DFT results

InGaZnO4 in the amorphous state, reaction Zn-O + H2 → Zn-H + H-O of one molecule with one Zn-O bond, at one 1.99 Å bond picked for a low product, with the attacked Zn bonded to 4 O, and the leaving O to 1 Ga, 1 Zn and 1 In at angles of 100° and 116° to the bond, at the transition state
functional: r2SCAN+rVV10
remark: a learned potential made the glass; other bonds change too; reducing the cations instead may be far more favourable
net Bader charge of the zinc atom under attack: 1.32 e
net atomic charge of the leaving O from Bader analysis: -1.27 e
partial charge (Bader) on the attacking H of the molecule: -0.03 e
QTAIM charge of the transferred H atom: 0.04 e